We ran PBE0 on Sn4Te3S [#221] (remark: doubtful: it includes the strain energy of another functional's geometry) and found that its formation energy referenced to the Fm-3m phases of SnTe and SnS is 52.90 meV per atom.